Simulation summary

Q: What does MACE-MPA-0 (machine-learned potential) give for In₂GaB₂As₅ (Cm, No. 8)?
A: The VRH shear modulus G is 27.51 GPa, the Young's modulus (Voigt–Reuss–Hill average) is 72.46 GPa, the largest normal-mode wavenumber at the simulation cell's Brillouin-zone center is 392.9 cm⁻¹, the formation energy referenced to the Cm phases of GaB₄As₅ and GaIn₄As₅ is 167.6 meV/atom, the ν_VRH is 0.317 and the calculated Vickers hardness (empirical relation) is 4.154 GPa.

Task: estimate the AM05 result for Ga₂MgSe₄ (Fd3̄m, No. 227).
Answer: VRH shear modulus G 20.80 GPa, Young's modulus (Voigt–Reuss–Hill average) 56.03 GPa, C11 71.64 GPa, C12 55.76 GPa and C44 38.72 GPa

Q: What does DFT-PBEsol give for ordered PbSe₀.₂₅S₀.₇₅ (Pm3̄m, No. 221)?
A: The VRH shear modulus G is 31.38 GPa, the Young's modulus (Voigt–Reuss–Hill average) is 79.75 GPa, the largest normal-mode wavenumber at the simulation cell's Brillouin-zone center is 112.0 cm⁻¹, the formation energy referenced to the Fm3̄m phases of PbSe and PbS is 10.27 meV/atom, the ν_VRH is 0.271 and the vL (polycrystal) is 3.561 km/s.

Q: What does PET-MAD-S 1.6 (machine-learned potential) give for ZrMoN (P4/nmm)?
A: The VRH shear modulus G is 132.9 GPa, the Young's modulus (Voigt–Reuss–Hill average) is 335.0 GPa, the C11 is 396.4 GPa, the C12 is 163.0 GPa, the C13 is 145.2 GPa and the C33 is 396.0 GPa.

Q: What does PET-OMat-S (machine-learned potential) give for Zn8S3SeTe4 (P3m1)?
A: The VRH shear modulus G is 21.43 GPa, the Young's modulus (Voigt–Reuss–Hill average) is 56.20 GPa, the C11 is 80.42 GPa, the C12 is 38.90 GPa, the C13 is 26.71 GPa and the C33 is 101.9 GPa.

Task: estimate the DFT-PBEsol result for Ga₂B₂As₃Sb (Cm, No. 8).
Answer: VRH shear modulus G 55.60 GPa, Young's modulus (Voigt–Reuss–Hill average) 137.4 GPa, ν_VRH 0.236, calculated Vickers hardness (empirical relation) 8.396 GPa, vL (polycrystal) 5.365 km/s and polycrystalline transverse sound velocity 3.155 km/s

Task: estimate the PET-OMAD-S (machine-learned potential) result for Bi2O2Te (Fmmm).
Answer: VRH shear modulus G 35.73 GPa, Young's modulus (Voigt–Reuss–Hill average) 93.03 GPa, C11 151.4 GPa, C12 73.04 GPa, C13 44.27 GPa and C33 102.7 GPa

Task: estimate the PET-MAD-S 1.6 (machine-learned potential) result for BeMgCsI₅ (P1, No. 1).
Answer: VRH shear modulus G 4.78 GPa, Young's modulus (Voigt–Reuss–Hill average) 12.02 GPa, ν_VRH 0.258, vL (polycrystal) 1.920 km/s, polycrystalline transverse sound velocity 1.096 km/s and Debye temperature derived from elastic moduli 104.5 K

Task: estimate the PET-OMAD-S (machine-learned potential) result for zinc-blende AlAs (F-43m).
Answer: VRH shear modulus G 36.61 GPa, Young's modulus (Voigt–Reuss–Hill average) 93.02 GPa, C11 99.95 GPa, C12 51.34 GPa, C44 48.18 GPa and ν_VRH 0.271
Measurements on it find a shear modulus of 42.4 GPa, a Young's modulus of 116 GPa, a C11 of 119.3 GPa (zinc blende, 300 K), a C12 of 57 GPa, a C44 of 57.2 GPa (zinc blende, 300 K) and a Poisson's ratio of 0.27.

Task: estimate the PET-OMat-S (machine-learned potential) result for HfTiMoAg (P4mm).
Answer: VRH shear modulus G 40.42 GPa, Young's modulus (Voigt–Reuss–Hill average) 109.2 GPa, C11 199.4 GPa, C12 100.8 GPa, C13 94.28 GPa and C33 140.4 GPa

Q: What does PET-OMat-S (machine-learned potential) give for AlBaLiSb₂ (I4̄m2, No. 119)?
A: The VRH shear modulus G is 17.27 GPa, the Young's modulus (Voigt–Reuss–Hill average) is 44.62 GPa, the C11 is 70.69 GPa, the C12 is 14.71 GPa, the C13 is 22.86 GPa and the C33 is 58.68 GPa.

Q: What does DFT-PBEsol give for GaB₃P₂Sb₂ (Cmm2, No. 35)?
A: The VRH shear modulus G is 72.76 GPa, the Young's modulus (Voigt–Reuss–Hill average) is 177.9 GPa, the ν_VRH is 0.222, the calculated Vickers hardness (empirical relation) is 10.99 GPa, the vL (polycrystal) is 6.326 km/s and the polycrystalline transverse sound velocity is 3.780 km/s.

Task: estimate the EAM (force field) result for Cu₂PtFe (P4mm, No. 99).
Answer: VRH shear modulus G 42.45 GPa, Young's modulus (Voigt–Reuss–Hill average) 114.9 GPa, C11 197.7 GPa, C12 80.93 GPa, C13 122.1 GPa and C33 137.5 GPa

Task: estimate the PET-OMat-S (machine-learned potential) result for Na2Zn2GeSn (P-6m2).
Answer: VRH shear modulus G 20.13 GPa, Young's modulus (Voigt–Reuss–Hill average) 50.88 GPa, C11 85.22 GPa, C12 21.31 GPa, C13 24.78 GPa and C33 36.51 GPa

Task: estimate the MACE-MPA-0 (machine-learned potential) result for SnInYSrO₆ (R3, No. 146).
Answer: VRH shear modulus G 51.67 GPa, Young's modulus (Voigt–Reuss–Hill average) 136.2 GPa, C11 220.7 GPa, C12 104.7 GPa, C13 80.00 GPa and C33 168.0 GPa

Task: estimate the Stillinger-Weber (force field) result for Zn₅S₃SeTe (R3m, No. 160).
Answer: VRH shear modulus G 35.14 GPa, Young's modulus (Voigt–Reuss–Hill average) 94.39 GPa, C11 170.1 GPa, C12 86.24 GPa, C13 67.32 GPa and C33 132.2 GPa